DFT results

HSE06 ΔSCF on r2SCAN geometries predicts that a Zn atom (with a share of the trapped electrons; neighbours O at 1.90, 2.03 and 2.14 Å; nearest metal In at 2.45 Å; 2.64 Å from the defect) at interstitial H (charge -1; as a hydroxyl; nearest metals Ga at 2.5 Å, Zn at 2.6 Å, Zn at 2.6 Å, In at 2.6 Å and Zn at 2.7 Å) in amorphous mixed oxide of indium, gallium and zinc in the atomic proportions 1:1:4 (remark: not checked against measurements; a learned potential made the glass; it may ionize in a larger cell; metals trap two of the electrons, and in HSE06 such forms are almost never as stable as charge +1; without the cell's charged background, about 0.2 eV higher per unit of positive charge) has a Zn 2p core-level binding energy shift relative to the Zn average in the defect-free film of -0.09 eV. r2SCAN ΔSCF predicts that a Zn atom (neighbours O at 1.85, 1.87 and 2.00 Å; nearest metal Ga at 3.04 Å; 2.22 Å from the defect) at an O vacancy (charge +2; the missing O was bonded to 1 In, 1 Ga and 2 Zn; nearest metals Zn at 2.2 Å, In at 2.5 Å, Ga at 2.7 Å, Zn at 3.0 Å and In at 3.5 Å) in amorphous InGaZnO4 (cooled at 3 K/ps) (remark: not checked against measurements; a learned potential made the glass; includes a lasting rearrangement of the glass; without the cell's charged background, about 0.2 eV higher per unit of positive charge) has a Zn 2p core-level binding energy shift relative to the Zn average in the defect-free film of 1.07 eV. LAK ΔSCF on r2SCAN geometries predicts that a Zn atom (neighbours O at 1.90, 1.91 and 2.17 Å; H at 1.70 Å; nearest metal In at 3.11 Å; 1.7 Å from the defect) at an O vacancy holding two H (charge +2; as one H on metal and a hydroxyl; the missing O was bonded to 1 In, 2 Ga and 1 Zn; nearest metals Zn at 1.8 Å, In at 2.0 Å, Ga at 2.4 Å, Ga at 2.8 Å and Ga at 3.2 Å) in amorphous mixed oxide of indium, gallium and zinc in the atomic proportions 1:2:1 (remark: not checked against measurements; a learned potential made the glass; includes a lasting rearrangement of the glass; without the cell's charged background, about 0.2 eV higher per unit of positive charge) has a Zn 2p core-level binding energy shift relative to the Zn average in the defect-free film of 0.30 eV. HSE06 ΔSCF on r2SCAN geometries gives a Zn atom (neighbours O at 1.95, 1.95, 2.17, 2.17 and 2.21 Å; nearest metal Ga at 2.94 Å) in amorphous mixed oxide of indium, gallium and zinc in the atomic proportions 1:3:2 (defect-free, quenched sample 2) (remark: not checked against measurements; a learned potential made the glass) a Zn 2p core-level binding energy shift relative to the Zn average in the defect-free film of 0.14 eV.